{"compound": "O on S's site beside a vacancy of S in the same plane in free-standing monolayer 2H-MoS2", "method": "r2SCAN+rVV10", "remark": "not checked against measurements", "E_b (isolated defects minus complex) for neutral pair from neutral constituents [eV]": 0.03}